DFT results

According to PBEsol, a neutral antimony vacancy (4-fold site) in PdRh4Sb3Sr2 (P-4m2) (30 atoms per supercell, pure elements as reference) has a formation energy of 3.02 eV. According to vdW-DF-cx, the neutral thallium self-interstitial in F2HgTl2 (I4/mmm) (25 atoms per supercell, pure elements as reference) (remark: doubtful: it includes the strain energy of another functional's geometry) has a formation energy of 1.03 eV.